the reaction Mo((CH3)3CN)Cl* → MoCl* + (CH3)3CN* on Mo(110) by harmonic transition-state theory on r²SCAN+rVV10//rev-vdW-DF2 (remark: the same calculation in rev-vdW-DF2 missed its lab check on barriers; the saddle is mainly another motion than the bond's breaking) => base-10 logarithm of the forward reaction rate constant in s⁻¹ at 200 °C 5.9, base-10 logarithm of the forward reaction rate constant in s⁻¹ at 300 °C 7.0, base-10 logarithm of the forward reaction rate constant in s⁻¹ at 400 °C 7.8, log10 of the reverse rate constant in s⁻¹ at 300 °C, per site at unit coverages 6.5
SiH2SiH2(ads) → 2 SiH2(ads) on CoSi2(111) with Si termination by harmonic transition-state theory on RPBE//rev-vdW-DF2 (remark: a bond is so stretched that an adsorbate may be little more than its pieces; no saddle was found on the path) => base-10 logarithm of the forward reaction rate constant in s⁻¹ at 200 °C 12.9, base-10 logarithm of the forward reaction rate constant in s⁻¹ at 300 °C 13.0, base-10 logarithm of the forward reaction rate constant in s⁻¹ at 400 °C 13.1
CH3C(CH2)(CH3)N* → CH3C(CH3)N* + CH2* on W(110) by harmonic transition-state theory on rev-vdW-DF2 (remark: this method missed its lab check on barriers) => base-10 logarithm of the forward reaction rate constant in s⁻¹ at 200 °C 8.2, base-10 logarithm of the forward reaction rate constant in s⁻¹ at 300 °C 9.2, base-10 logarithm of the forward reaction rate constant in s⁻¹ at 400 °C 9.8, log10 of the reverse rate constant in s⁻¹ at 300 °C, per site at unit coverages 4.1
the reaction Mo(OH)Cl4* → MoOCl4* + H* on Si-terminated hexagonal MoSi2(10-11) by harmonic transition-state theory on rev-vdW-DF2 (remark: this method missed its lab check on barriers; the surface itself rearranges) => base-10 logarithm of the forward reaction rate constant in s⁻¹ at 200 °C 5.4, base-10 logarithm of the forward reaction rate constant in s⁻¹ at 300 °C 6.8, base-10 logarithm of the forward reaction rate constant in s⁻¹ at 400 °C 7.8, log10 of the reverse rate constant in s⁻¹ at 300 °C, per site at unit coverages 1.9
CH3CH(CH3)NCH* → CH3CH(CH2)NCH* + H* on Al/Co-terminated CoAl(110) by harmonic transition-state theory on r²SCAN+rVV10//rev-vdW-DF2 (remark: the same calculation in rev-vdW-DF2 missed its lab check on barriers; the slab's lower magnetic state isn't used) => base-10 logarithm of the forward reaction rate constant in s⁻¹ at 200 °C 5.0, base-10 logarithm of the forward reaction rate constant in s⁻¹ at 300 °C 6.3, base-10 logarithm of the forward reaction rate constant in s⁻¹ at 400 °C 7.2, log10 of the reverse rate constant in s⁻¹ at 300 °C, per site at unit coverages 2.8
the reaction Me-amd* + NH3* → HMe-amd* + NH2* on Ru(0001), HMe-amd: N,N'-dimethylacetamidine, Me-amd: N,N'-dimethylacetamidinate by harmonic transition-state theory on rev-vdW-DF2 (remark: this method missed its lab check on barriers) => log10(k_f/s⁻¹) at 200 °C, per site at unit coverages 4.0, log10(k_f/s⁻¹) at 300 °C, per site at unit coverages 5.2, log10(k_f/s⁻¹) at 400 °C, per site at unit coverages 5.9, log10 of the reverse rate constant in s⁻¹ at 300 °C, per site at unit coverages 8.8
the reaction NH2N* → NH2* + N* on Ni(111) by harmonic transition-state theory on rev-vdW-DF2 (remark: this method missed its lab check on barriers) => base-10 logarithm of the forward reaction rate constant in s⁻¹ at 200 °C 3.7, base-10 logarithm of the forward reaction rate constant in s⁻¹ at 300 °C 5.2, base-10 logarithm of the forward reaction rate constant in s⁻¹ at 400 °C 6.3, log10 of the reverse rate constant in s⁻¹ at 300 °C, per site at unit coverages -1.4
CCCCC(a) → CCC(a) + C2(a), NiAl(110), Al/Ni termination by harmonic transition-state theory on r²SCAN+rVV10//rev-vdW-DF2 (remark: the same calculation in rev-vdW-DF2 missed its lab check on barriers) => base-10 logarithm of the forward reaction rate constant in s⁻¹ at 200 °C -1.8, base-10 logarithm of the forward reaction rate constant in s⁻¹ at 300 °C 0.6, base-10 logarithm of the forward reaction rate constant in s⁻¹ at 400 °C 2.3, log10 of the reverse rate constant in s⁻¹ at 300 °C, per site at unit coverages 1.9
the reaction Ir(C2H4)2(acac)* → Ir(C2H4)(acac)* + C2H4* on Ir(111), acac: acetylacetonate by harmonic transition-state theory on RPBE//rev-vdW-DF2 (remark: it probably has a faster way to split; DFT didn't follow the whole path; the reactant is unbound in this method, so this means little) => base-10 logarithm of the forward reaction rate constant in s⁻¹ at 200 °C 7.4, base-10 logarithm of the forward reaction rate constant in s⁻¹ at 300 °C 8.3, base-10 logarithm of the forward reaction rate constant in s⁻¹ at 400 °C 9.0
Rh(C2H5)(CO)2* + H* → Rh(CO)2* + C2H6* step on the (110) surface of RhAl with mixed Al/Rh termination by harmonic transition-state theory on rev-vdW-DF2 (remark: this method missed its lab check on barriers) => log10(k_f/s⁻¹) at 200 °C, per site at unit coverages 6.8, log10(k_f/s⁻¹) at 300 °C, per site at unit coverages 7.9, log10(k_f/s⁻¹) at 400 °C, per site at unit coverages 8.6, log10 of the reverse rate constant in s⁻¹ at 300 °C, per site at unit coverages 2.4
reaction CCCC* → 2 C2* on Al-terminated θ-CuAl2(001) by harmonic transition-state theory on optB88-vdW//rev-vdW-DF2 (remark: the same calculation in rev-vdW-DF2 missed its lab check on barriers; the surface itself rearranges) => base-10 logarithm of the forward reaction rate constant in s⁻¹ at 200 °C 2.2, base-10 logarithm of the forward reaction rate constant in s⁻¹ at 300 °C 4.1, base-10 logarithm of the forward reaction rate constant in s⁻¹ at 400 °C 5.5, log10 of the reverse rate constant in s⁻¹ at 300 °C, per site at unit coverages 3.6
decomposition SiH3CH2CHCH2* → SiH2CH2CHCH2* + H* over Si-terminated PtSi(011), indexed with b < a < c by harmonic transition-state theory on RPBE//rev-vdW-DF2 (remark: the saddle has no imaginary mode on a rigid slab; the barrier may be too low, as DFT didn't follow the whole path) => base-10 logarithm of the forward reaction rate constant in s⁻¹ at 200 °C 5.0, base-10 logarithm of the forward reaction rate constant in s⁻¹ at 300 °C 6.1, base-10 logarithm of the forward reaction rate constant in s⁻¹ at 400 °C 6.9, log10 of the reverse rate constant in s⁻¹ at 300 °C, per site at unit coverages 0.4, log10 of the reaction probability per gas-surface collision at 300 °C -5.7
Al(C2H5)2 + TaBr5 → Al(C2H5)2Br + TaBr4 reaction with all species adsorbed on Al-terminated Al3Ta(110) by harmonic transition-state theory on RPBE//rev-vdW-DF2 (remark: a lower minimum lies just before the saddle) => log10(k_f/s⁻¹) at 200 °C, per site at unit coverages 8.9, log10(k_f/s⁻¹) at 300 °C, per site at unit coverages 9.3, log10(k_f/s⁻¹) at 400 °C, per site at unit coverages 9.6
fragmentation of adsorbed Al(CH3)F2 into AlF2 and CH3 adspecies on Al-terminated RuAl(100) by harmonic transition-state theory on RPBE//rev-vdW-DF2 => base-10 logarithm of the forward reaction rate constant in s⁻¹ at 200 °C -1.9, base-10 logarithm of the forward reaction rate constant in s⁻¹ at 300 °C 0.7, base-10 logarithm of the forward reaction rate constant in s⁻¹ at 400 °C 2.6, log10 of the reverse rate constant in s⁻¹ at 300 °C, per site at unit coverages 6.6, log10 of the reaction probability per gas-surface collision at 300 °C -2.4
bond-scission step SiCl3N(C(CH3)(NCH(CH3)2))(CH(CH3)2)(ad) → Cl(ad) + SiCl2N(C(CH3)(NCH(CH3)2))(CH(CH3)2)(ad) on the Si-terminated (111) facet of NiSi2 by harmonic transition-state theory on optB88-vdW//rev-vdW-DF2 (remark: the same calculation in rev-vdW-DF2 missed its lab check on barriers; a lower, chelated state may have been missed; the saddle is mainly another motion than the bond's breaking) => base-10 logarithm of the forward reaction rate constant in s⁻¹ at 200 °C 3.6, base-10 logarithm of the forward reaction rate constant in s⁻¹ at 300 °C 4.9, base-10 logarithm of the forward reaction rate constant in s⁻¹ at 400 °C 5.8
SiHF* dissociation to SiH* + F* on Ni-terminated δ-Ni2Si(100) (cell axes ordered b < a < c) by harmonic transition-state theory on r²SCAN+rVV10//rev-vdW-DF2 (remark: the same calculation in rev-vdW-DF2 missed its lab check on barriers) => base-10 logarithm of the forward reaction rate constant in s⁻¹ at 200 °C -2.8, base-10 logarithm of the forward reaction rate constant in s⁻¹ at 300 °C -0.1, base-10 logarithm of the forward reaction rate constant in s⁻¹ at 400 °C 1.8, log10 of the reverse rate constant in s⁻¹ at 300 °C, per site at unit coverages 5.9
dissociation step *CF3CO → *CF3 + *CO on I/Rh(111) with 4.0 I atoms per nm² already on the surface, 1.01 nm² cell by harmonic transition-state theory on r²SCAN+rVV10//rev-vdW-DF2 (remark: the same calculation in rev-vdW-DF2 missed its lab check on clean surfaces' barriers; the slab's lower magnetic state isn't used) => base-10 logarithm of the forward reaction rate constant in s⁻¹ at 200 °C -1.8, base-10 logarithm of the forward reaction rate constant in s⁻¹ at 300 °C 0.9, base-10 logarithm of the forward reaction rate constant in s⁻¹ at 400 °C 2.8, log10 of the reverse rate constant in s⁻¹ at 300 °C, per site at unit coverages -8.7
reaction Mo((CH3)3CN)2(N(CH3)2)(NH)* + H* → Mo((CH3)3CN)2(NH)* + HN(CH3)2* on Mo/N-terminated β-Mo2N(001) by harmonic transition-state theory on r²SCAN+rVV10//rev-vdW-DF2 (remark: the same calculation in rev-vdW-DF2 missed its lab check on barriers; the program warned about an electronic state; the saddle is only one stage's, and another may be higher; DFT didn't follow the whole path) => log10(k_f/s⁻¹) at 200 °C, per site at unit coverages -5.9, log10(k_f/s⁻¹) at 300 °C, per site at unit coverages -2.7, log10(k_f/s⁻¹) at 400 °C, per site at unit coverages -0.4, log10 of the reverse rate constant in s⁻¹ at 300 °C, per site at unit coverages 1.5
CH3C(CH2)NC* dissociation into CH3C(CH2)N* and C* on the Ni/Si-terminated NiSi(111) surface by harmonic transition-state theory on RPBE//rev-vdW-DF2 (remark: the surface itself rearranges; the barrier may be far too high, as the path may not begin at the reactant's lowest pose) => base-10 logarithm of the forward reaction rate constant in s⁻¹ at 200 °C 2.1, base-10 logarithm of the forward reaction rate constant in s⁻¹ at 300 °C 4.2, base-10 logarithm of the forward reaction rate constant in s⁻¹ at 400 °C 5.7, log10 of the reverse rate constant in s⁻¹ at 300 °C, per site at unit coverages 0.5
Al(C2H5)3Cl(a) → Al(C2H5)2Cl(a) + C2H5(a), IrAl(110), Al/Ir termination by harmonic transition-state theory on RPBE//rev-vdW-DF2 (remark: a bond is so stretched that an adsorbate may be little more than its pieces; the barrier may be far too high, as the path may not begin at the reactant's lowest pose; the path may not begin at the reactant's pose; no saddle was found on the path) => base-10 logarithm of the forward reaction rate constant in s⁻¹ at 200 °C 11.5, base-10 logarithm of the forward reaction rate constant in s⁻¹ at 300 °C 11.9, base-10 logarithm of the forward reaction rate constant in s⁻¹ at 400 °C 12.3
reaction C2* → 2 C* on Si-terminated ZrSi2(021) (axes c < a < b) by harmonic transition-state theory on optB88-vdW//rev-vdW-DF2 (remark: the same calculation in rev-vdW-DF2 missed its lab check on barriers; a much lower path may exist) => base-10 logarithm of the forward reaction rate constant in s⁻¹ at 200 °C -9.7, base-10 logarithm of the forward reaction rate constant in s⁻¹ at 300 °C -5.7, base-10 logarithm of the forward reaction rate constant in s⁻¹ at 400 °C -3.0, log10 of the reverse rate constant in s⁻¹ at 300 °C, per site at unit coverages -10.8
the reaction Al(CH3CH(CH2)CH3)2(Cp)* → Al(CH3CH(CH2)CH3)(Cp)* + CH3CH(CH2)CH3* on Al-terminated Al3Ti(110) by harmonic transition-state theory on rev-vdW-DF2 (remark: this method missed its lab check on barriers; the path may rise further; only an estimate, as no saddle converged) => base-10 logarithm of the forward reaction rate constant in s⁻¹ at 200 °C 5.1, base-10 logarithm of the forward reaction rate constant in s⁻¹ at 300 °C 6.4, base-10 logarithm of the forward reaction rate constant in s⁻¹ at 400 °C 7.4, log10 of the reverse rate constant in s⁻¹ at 300 °C, per site at unit coverages -0.1, log10 of the reaction probability per gas-surface collision at 300 °C -4.9
reaction CuO(dmap)* → CuO* + dmap* on Cu(111), dmap: 1-dimethylamino-2-propoxide by harmonic transition-state theory on optB88-vdW//rev-vdW-DF2 (remark: the same calculation in rev-vdW-DF2 missed its lab check on barriers) => base-10 logarithm of the forward reaction rate constant in s⁻¹ at 200 °C 4.1, base-10 logarithm of the forward reaction rate constant in s⁻¹ at 300 °C 5.7, base-10 logarithm of the forward reaction rate constant in s⁻¹ at 400 °C 6.8, log10 of the reverse rate constant in s⁻¹ at 300 °C, per site at unit coverages 10.6
the reaction Ti(N(CH3)2)2Cl2* → Ti(N(CH3)2)Cl2* + N(CH3)2* on Si-terminated C54-TiSi2(111) by harmonic transition-state theory on RPBE//rev-vdW-DF2 (remark: the reactant is unbound in this method, so this means little) => base-10 logarithm of the forward reaction rate constant in s⁻¹ at 200 °C 11.2, base-10 logarithm of the forward reaction rate constant in s⁻¹ at 300 °C 11.6, base-10 logarithm of the forward reaction rate constant in s⁻¹ at 400 °C 11.9
reaction Al(CH3)2Br* → Al(CH3)Br* + CH3* on Al-terminated γ-TiAl(110) by harmonic transition-state theory on RPBE//rev-vdW-DF2 (remark: the saddle has no imaginary mode on a rigid slab) => base-10 logarithm of the forward reaction rate constant in s⁻¹ at 200 °C 12.4, base-10 logarithm of the forward reaction rate constant in s⁻¹ at 300 °C 12.4, base-10 logarithm of the forward reaction rate constant in s⁻¹ at 400 °C 12.4, log10 of the reverse rate constant in s⁻¹ at 300 °C, per site at unit coverages 9.9, log10 of the reaction probability per gas-surface collision at 300 °C -1.4
SiHCH3* → CH3* + SiH* on Co(0001) by harmonic transition-state theory on r²SCAN+rVV10//rev-vdW-DF2 (remark: the same calculation in rev-vdW-DF2 missed its lab check on barriers) => base-10 logarithm of the forward reaction rate constant in s⁻¹ at 200 °C 0.1, base-10 logarithm of the forward reaction rate constant in s⁻¹ at 300 °C 2.2, base-10 logarithm of the forward reaction rate constant in s⁻¹ at 400 °C 3.7, log10 of the reverse rate constant in s⁻¹ at 300 °C, per site at unit coverages 7.0